Simulation summary

Calculations on the reaction O-Sn(NMe2)3* + H2O → O-Sn(NMe2)2(OH)* + HNMe2 (co-reactant's ligand exchange; following O-H* + Sn(NMe2)4 → O-Sn(NMe2)3* + HNMe2; the grafted Sn is bonded to one O and one OH of the surface) on OH-terminated β-Ga2O3(010) with 5.8 terminal OH/nm² plus 5.8 bridging OH/nm² (surface cell area 1.37 nm²) with rev-vdW-DF2//r2SCAN+rVV10 (remark: r2SCAN+rVV10 missed its lab check on barriers; a higher saddle may lie on the way; the reference surface relaxed to a lower form; the saddle may be that of another motion) yield an activation energy from the adsorbed state of 1.33 eV, an E_TS − E(separated reactants) of 0.58 eV and a backward barrier from the adsorbed products of 0.67 eV. Calculations on the reaction CH2C(CH)N* → CHC(CH)N* + H* on Co/Si-terminated CoSi2(110) with harmonic transition-state theory on rev-vdW-DF2 (remark: this method missed its lab check on barriers) yield a log10 of the forward rate constant in s⁻¹ at 200 °C of 7.8, a log10 of the forward rate constant in s⁻¹ at 300 °C of 8.8, a log10 of the forward rate constant in s⁻¹ at 400 °C of 9.5 and a log10 of the reverse reaction rate per site in s⁻¹ at unit coverages and 300 °C of 10.5. With rev-vdW-DF2, we obtain for the band of the symmetric Ge-H stretch of GeH3 bonded to Ge (one mode per cell) at the reacting site after the step Ge2H6(g) → Ge2H5* + H* (at the two atoms of one dimer (bare Si and bare Ge)) on Si(001)-2×1 with all other surface sites capped by H (2.4 nm² supercell) (remark: the product may have lower forms) an average interatomic distance in the bonds that stretch of 1.542 Å. With rev-vdW-DF2, we obtain for H2 on Si-precovered (15.6 nm⁻²), Si-terminated NiSi2(111) (1.15 nm² surface supercell) a total net Bader charge summed over the adsorbate atoms of -0.01 e, a work function change upon adsorption, ΔΦ of -0.02 eV and a top harmonic vibrational frequency of the adsorbed species of 4280 1/cm. With ωB97M-V//ωB97X-D3(BJ), we obtain for gaseous Mg(OiPr)2 (name: diisopropoxomagnesium) a change in cation energy upon geometry optimization from the neutral structure of -0.41 eV. With transition-state theory with Eckart tunneling on CCSD(T)//ωB97X-D3(BJ) (ωB97X-V for some structures), we obtain for the vapor-phase ligand metathesis of WHCl4 with SiH4 giving WH2Cl3 and SiH3Cl (remark: not checked against measurements; strong spin-orbit coupling is left out; its basis overbinds saddles with such heavy atoms, so the barrier is probably too low) a log₁₀ of the second-order rate constant (cm³ molecule⁻¹ s⁻¹) in the infinite-pressure limit at 100 °C of -20.1, a log₁₀ of the second-order rate constant (cm³ molecule⁻¹ s⁻¹) in the infinite-pressure limit at 200 °C of -18.7, a log₁₀ of the second-order rate constant (cm³ molecule⁻¹ s⁻¹) in the infinite-pressure limit at 300 °C of -17.8 and a log₁₀ of the second-order rate constant (cm³ molecule⁻¹ s⁻¹) in the infinite-pressure limit at 400 °C of -17.1. With ωB97M-V/SMD//B3LYP-D4, we obtain for the aqueous cleavage of the Si-O bond of Si(OH)3-OH by acid hydrolysis with H3O⁺ (6 further explicit waters, etchant at 1 mol/L, associative path) (remark: this method missed its lab check; probably too high, as the hydronium must stay beside the bond) an electronic complexation energy (reactant complex minus separated reactants) of -51.9 kJ/mol, an electronic energy of the first transition structure (Si–O formation accompanied by H transfer) measured from the reactants at infinite separation of 2.9 kJ/mol, an E_el(INT1, adduct) − E_el(separated reactants) of -16.5 kJ/mol, a ΔE(TS2, H transfer) relative to separated reactants of -6.6 kJ/mol, an electronic energy ΔE of intermediate 2 (adduct) referenced to the free reactants of -16.1 kJ/mol and a ΔE(TS3, Si–O cleavage) relative to isolated reactants of -6.9 kJ/mol. With r2SCAN+rVV10, we obtain for a supported Sb_4 cluster on bare TaC(100) (unreacted with the surface) (remark: this method missed its lab check) an E(heaped or upright) − E(flat-lying) of 0.88 eV.